Calculated properties

* C40 CrSi2 in P6_222, neutral silicon vacancy, 27 atoms per supercell: r2SCAN mean outward NN displacement Δr around the defect -0.044 Å, displacement d_max of the most displaced host atom 0.198 Å
* tetragonal Ti2TaRh3 in P4/mmm, neutral tantalum-on-rhodium antisite (next to 4 Rh, 4 Ta and 4 Ti), 24 atoms per supercell: r2SCAN mean outward NN displacement Δr around the defect 0.015 Å, displacement d_max of the most displaced host atom 0.157 Å
* orthorhombic Pd5AuInSb in Amm2: MS1 formation energy per atom -0.41 eV atom⁻¹
* orthorhombic ZrSb(010) surface in Cmcm, 5.2 Å thick: HISS E_vac − E_F 4.76 eV
* monoclinic TiCoNi4Al4 in Cm: mBEEF D(E) averaged from about 0.2 eV below to about 0.2 eV above E_F 0.452 states/eV per atom
* orthorhombic HfCo6Ga5(010) surface in Cmmm, 18.3 Å thick: PBEsol net magnetic moment μ 0.00 μB per atom
* CrPt5, (010)-oriented film, with a thickness of about 12 Å: LDA calculated band-gap energy 0.00 eV
* Sc2Ag2HfZrS8 in C2/m: PET-OMat-S (machine-learned potential) bulk modulus B_0 69 GPa